Calculated properties

When a neutral V$_{\mathrm{Ga}}$ center (site 4 of 4) in Ga$_3$As$_2$Sb (R3) (24-atom supercell, elemental reference states) is calculated with optB88-vdW (remark: doubtful: it includes the strain energy of another functional's geometry), the energy of formation is 2.3 eV.